We ran r²SCAN on intragranular diffusion of Ca in bulk Rh (remark: this method missed its lab check) and found that its migration energy of the Ca–vacancy pair on Rh sites is 1.80 eV.